DFT results

| compound | symmetry | case | method | computed band gap [eV] |
|---|---|---|---|---|
| ordered Mg0.5Cd0.5S | #160 | +1% [0001] uniaxial strain, lateral dimensions fixed | WC | 1.88 |
| ZrTi2Cu intermetallic | #123 | - | PBEsol | 0.00 |
| LiYTe2 | P-3m1 | - | HSE06 | 1.61 |
| cadmium scandium zirconium oxide CdSc2ZrO | #123 | in the MgSc2ZrO lattice | HISS | 0.00 |